First-principles data

Co_Ni (site 1 of 2) in TiNi2 in #194 (sublattice concentration 1/24) was studied in SOGGA, where its density of states within about 0.4 eV of the Fermi level equals 1.345 states/eV per atom.

Va_Si (q = 0) (site 4 of 5) in Ru8GeSi7 in #123 (32-atom simulation cell) was studied in PBEsol, where its density of states within about 0.4 eV of the Fermi level equals 0.310 states/eV per atom.

Within HSE06, H_i (q = 0) in NbWMo2 in #123 (32-atom simulation cell) is found to have a density of states within about 0.4 eV of the Fermi level of 0.379 states/eV per atom.

K substituting for Sr in SrCuZn3 in C2/c (1 in 6) was studied in PBEsol, where its density of states within about 0.4 eV of the Fermi level equals 0.496 states/eV per atom.

Mn_Ti (site 2 of 3) in Ti4Pt3 in #148 (sublattice concentration 1/16) was studied in PBEsol, where its density of states within about 0.4 eV of the Fermi level equals 0.973 states/eV per atom, its spin polarisation near the Fermi level equals 0.73 %, its net spin moment of the cell equals 0.470 μB and its largest spin moment on one atom equals 1.428 μB.

Within r2SCAN, Au_Nb (5-fold site) in Ba2Nb5O9 in #123 (sublattice concentration 1/10) is found to have a density of states within about 0.4 eV of the Fermi level of 0.122 states/eV per atom.

Yb_Ni (q = 0) in YbNiSb half-Heusler (24-atom simulation cell) was studied in PBEsol (remark: doubtful), where its density of states within about 0.4 eV of the Fermi level equals 4.700 states/eV per atom and its net spin moment of the cell equals 1.557 μB.

Within PBEsol, LaPtNi2 in #12 (remark: doubtful: it relaxed to a cell whose proportions differ from the given one's by over 8%) is found to have a density of states within about 0.4 eV of the Fermi level of 0.845 states/eV per atom.